DFT results

crystal  symmetry  system  theory  total magnetic moment per atom [Bohr magnetons per atom]
BeCo2O3  Imm2  (001) biaxial strain, ε = -1%  AM05  0.00